Ta3W2Co3B (space group P6_3/mcm) by PBE -> volume 13.8 Å³ per atom